Crystal	Space group	System	Theory	Remark	Result
hydrogen-covered silicon (001)-2×1 surface with its in-plane lattice parameter changed by +1.5%	-	reaction Ge (second layer) + Si (top layer) → Ge (top layer) + Si (second layer) (direct exchange between the top two layers; the two bonded atoms swap places directly, with no adatom or vacancy to help), 2.44 nm² cell	transition-state theory on rev-vdW-DF2//r²SCAN+rVV10	not checked against measurements; a bare dimer is flat rather than buckled in some state; on this stretched face a flat dimer may be lower	log10 of k in 1/s for the activated step at a temperature of 400 °C -11.4; log10 of k in 1/s for the activated step at a temperature of 600 °C -5.4; log10 of k in 1/s for the activated step at a temperature of 800 °C -1.7; log10 of k in 1/s for the activated step at a temperature of 1000 °C 0.9
SiOCH model surface of methylated a-SiO2 (2.8 Si-CH3/nm², 1.4 OH/nm²)	-	(2,4-dimethylpentadienyl)(ethylcyclopentadienyl)ruthenium adsorbed, 1.45 nm² cell	HSE06-D3(BJ)//r²SCAN+rVV10	not checked against measurements; one patch of a glass that a learned potential made; the slab may have a lower form	E_ads of the molecule (negative = bound) -1.04 eV
gas-phase dissociative ionization e⁻ + TaEt → Ta + C2H5⁺ + 2 e⁻	-	-	ωB97M-V//ωB97X-D3(BJ)	not checked against measurements; an atom's spin-orbit lowering may be too small	thermodynamic threshold (T = 0 K) 10.25 eV
amorphous InGaZnO4 (a-InGaZnO4)	-	In atom (with a share of the trapped electrons; neighbours O at 2.04, 2.12, 2.16, 2.29 and 2.52 Å; nearest metal In at 2.85 Å; 4.98 Å from the defect) at interstitial H (charge -1; as a hydroxyl; nearest metals Ga at 2.7 Å, In at 2.8 Å, In at 2.8 Å, Zn at 2.9 Å and In at 2.9 Å)	HSE06 on r²SCAN geometries	such values missed their lab check, which had only other elements; a learned potential made the glass; it may ionize in a larger cell; metals trap two of the electrons, and in HSE06 such forms are almost never as stable as charge +1	C_Q(¹¹⁵In) -261 MHz; quadrupole asymmetry parameter η 0.32
OH-terminated a-WO3 (4.1 OH/nm²) as a model for tungsten native oxide	-	MoCl5 adsorbed on a full inhibitor layer of butylphosphonic acid (bound by BuPO3H2 + OH* → PC4H10O3* + H2O; 1.4 per nm²), less one molecule per cell,, 1.46 nm² cell, gas at 10 Pa	transition-state theory on HSE06-D3(BJ)//r²SCAN+rVV10	not checked against measurements; one patch of a glass that a learned potential made; with estimated vibrations	log10 of the fractional coverage of physisorbed or chemisorbed intact molecules in equilibrium with the gas at 400 °C, not counting reactions -4.0
aluminum	Fm-3m, #225	Cu–Cu solute pair (both atoms on Al lattice sites), 108-site supercell	DFT (r2SCAN)	this method missed its lab check on indium's pairs in Cu and Ag; may not be converged with the k-mesh	maximum binding energy among the configurations examined (attraction positive) 0.049 eV
the gas-phase dissociative ionization e⁻ + InMe2(NMe2) → InMe2 + NMe2⁺ + 2 e⁻	-	-	B2GP-PLYP-D3(BJ)//ωB97X-D3(BJ)	not checked against measurements; a ground state's spin is unsure; the ion is taken intact, though it has a lower isomer	thermodynamic threshold (T = 0 K) 11.53 eV
tetragonal (P42/nmc) Hf0.5Zr0.5O2 with Al on 6.25% of the cation sites and Ta on 6.25% of the cation sites	-	clamped to the polar phase's (001) plane at -2% biaxial strain, in its own lowest orientation, one quasi-random Hf14Zr14Al2Ta2O64 cell	r²SCAN+rVV10	the tetragonal cell is distorted, and is tetragonal only on average	Ta effective coordination number 5.9; mean bond length around Ta 2.003 Å; O effective coordination number 3.0; mean bond length around O 2.084 Å
dissociation of gaseous Co(CO)(NO)(OH2) into Co(CO)(OH2) and NO	-	-	ωB97M-V//ωB97X-D3(BJ)	not checked against measurements; spin-contaminated	BDE at 0 K 1.57 eV
clean Si-Co-Si trilayer-terminated CoSi2(111)	-	surface Si atom (bonded to 3 Co and 2 Si, and to O of the adsorbate; level with the adsorbate-free surface's top heavy atom) beside reacted HCOOH (split into OH (on Si) and CHO (on Co and Si)), coverage 0.91 per nm²	RPBE ΔSCF on r²SCAN+rVV10 geometries	its lab check passed, but had no case like this; other products may be lower	binding energy Eb of the silicon 2p3/2 level with respect to the Fermi energy after calibration to one experimental line 99.76 eV; Si 2p3/2 chemical shift referenced to the substrate's own Si 2p3/2 line 0.26 eV
two-atom system of uncharged N and Rh in free space	-	lowest electronic state found	scalar-relativistic r²SCAN	-	HOMO level at 1 Å separation -4.21 eV; HOMO level at 1.1 Å separation -4.46 eV; HOMO level at 1.2 Å separation -4.70 eV; HOMO level at 1.3 Å separation -4.89 eV; HOMO level at 1.4 Å separation -4.40 eV; HOMO level at 1.5 Å separation -4.73 eV
gas-phase dissociative ionization e⁻ + SiMeBr3 → SiMeBr2 + Br⁺ + 2 e⁻	-	-	r²SCAN-D4//ωB97X-D3(BJ)	not checked against measurements	thermodynamic threshold (T = 0 K) 15.67 eV
the reaction cyclo[C(CHCH3)CHCHCHCHCH]* → cyclo[C(CHCH2)CHCHCHCHCH]* + H* on Ru(0001)	-	-	harmonic transition-state theory on r²SCAN+rVV10//rev-vdW-DF2	the same calculation in rev-vdW-DF2 missed its lab check on barriers	log10 k_fwd (s⁻¹) at 200 °C 7.9; log10 k_fwd (s⁻¹) at 300 °C 8.8; log10 k_fwd (s⁻¹) at 400 °C 9.5; log10 of the backward rate constant in site⁻¹ s⁻¹ at 300 °C and unit coverages 3.9
polar o-phase (Pca21) HfO2 (011) film with 8 layers of metal ions and vacuum on both sides	-	polar axis c, at +3% biaxial strain, bare, faces named by its polarization as cut	r²SCAN+rVV10	not checked against measurements; the film left that phase as it relaxed, and what it became depends on the search	mean M–(μ_3-O) bond distance on the face with negative bound charge 2.17 Å; average net Bader charge of O with 3 cation neighbors at the P− surface -1.32 e
amorphous Ga-Zn oxide (Ga:Zn = 2:1)	-	Ga atom (bonded to 4 O; 2.69 Å from the defect) at an O vacancy holding two H (charge +2; as one H on metal and a hydroxyl; the missing O was bonded to 3 Ga; nearest metals Ga at 1.6 Å, Ga at 2.0 Å, Ga at 2.7 Å, Ga at 3.4 Å and Ga at 3.4 Å)	DFT (r2SCAN)	such values missed their lab check; a learned potential made the glass; includes a lasting rearrangement of the glass	⁷¹Ga quadrupolar coupling constant C_Q -9.3 MHz; quadrupole asymmetry parameter η 0.83
two-atom system of uncharged Pd and Os in free space	-	lowest electronic state found, relative to the separate atoms	scalar-relativistic MP2	not checked against measurements; lacks spin-orbit coupling, which matters here	interaction energy at a separation of 1.1 Å 151.7 eV; interaction energy at a separation of 1.2 Å 92.96 eV; interaction energy at a separation of 1.3 Å 56.71 eV; interaction energy at a separation of 1.4 Å 34.36 eV; interaction energy at a separation of 1.5 Å 20.58 eV; interaction energy at a separation of 1.6 Å 11.96 eV